DFT results

orthorhombic AlGaN2 (100) [wurtzite (11-20)]/rhombohedral ZnPtF6 (01-12) interface
functional: r2SCAN+rVV10
work of separation: 2.11 J/m²
shortest distance across: 1.69 Å
interface dipole: -2.54 eV

Ti3Tl gate on ZrO2
functional: r2SCAN
remark: a learned potential made the glass; this method failed a lab check: effective work function on HfO₂
effective work function: 3.77 eV

grossite CaAl4O7 (110)/monoclinic ZrO2 (110) interface
functional: r2SCAN+rVV10
work of separation: 2.49 J/m²
shortest distance across: 1.72 Å
interface dipole: -0.205 eV

orthorhombic Y4C5 (110)/triclinic Ca2V2O7 (101) interface
functional: r2SCAN+rVV10
shortest distance across: 2.25 Å
interface dipole: 0.0976 eV